DFT results

| Formula | Space group | Case | Functional | Remark | Result |
|---|---|---|---|---|---|
| InAl5As4P2 | No. 156 | - | GGA-PBEsol | - | computed E_g 1.41 eV |
| C6H2B2Br2Se4 | No. 2 | lattice fixed to that of C6H2B2Cl2Se4 | SCAN0 | - | computed smallest direct gap 4.809 eV |
| K2SnHfSe4 | No. 65 | P2/m ordering, 62% unlike pairs | r²SCAN | - | E − E(P2/m order, 46% unlike pairs) 268.4 meV/atom |
| Au2GeSe3 | No. 9 | - | PET-MAD-S 1.6 (machine-learned potential) | - | mean atomic volume 25.1 Å³ per atom |
| FeMoSe4 | No. 13 | - | GGA-PBEsol | - | calculated density 7.287 g/cc; nearest-neighbor distance averaged over all atoms 2.336 Å; lattice parameter a 5.227 Å; unit cell dimension b 6.845 Å; c lattice constant 5.958 Å; lattice angle β of the conventional cell 90.97 degrees |
| YGaSnSi | P4/mmm | +1% biaxial strain in the (110) plane | r²SCAN | doubtful | mean density of states in a window of roughly ±0.2 eV centred on E_F 0.372 states/eV per atom |
| Ca2MnCl6 | No. 148 | - | rev-vdW-DF2 | - | bulk elastic modulus 19 GPa |
| GeSc2Te4 | No. 82 | - | PET-MAD-S 1.6 (machine-learned potential) | - | bulk elastic modulus 19 GPa |
| Ni2AgIr4 | No. 44 | - | vdW-DF3-opt2 | - | computed E_g 0.00 eV |
| Ba2IrO4 | I4/mmm | -1% biaxial strain in the (001) plane | GGA-PBEsol | - | mean atomic volume 14.9 Å³ per atom |
| Al4Si2SeS | No. 5 | - | GGA-PBEsol | - | mean atomic volume 22.4 Å³ per atom |
| CdZn3Se3Te | No. 160 | - | GGA-PBEsol | - | stiffness matrix element C33 104.1 GPa; stiffness matrix element C44 19.10 GPa; ν_H 0.323; isotropic aggregate V_P 3.958 km s⁻¹; transverse acoustic velocity v_T in polycrystalline form 2.024 km s⁻¹; Debye temperature from elastic wave velocities 230.4 K |